First-principles data

When LaZnPO (space group R-3m) (uniaxial strain ε = -4.5% along [11-20]) is calculated with HSE03 (remark: without LO-TO splitting), the top zone-centre optical mode is 417 cm-1.